DFT results

With GGA-PBEsol, we obtain for the band of the bend of SiH bonded to Ge and two Si (mixed with the bend of SiH bonded to three Si; 2 modes per cell) at the reacting site after the step Cl* + H* → HCl(g) (at two bonded surface atoms (Si-Cl and Ge-H)) on H/Si(110) (H-capped everywhere but the reacting site) (1.3 nm² cell) (remark: not checked against measurements; the product may have lower forms) an infrared intensity (per cell, field normal to the surface) of 0.2 km/mol.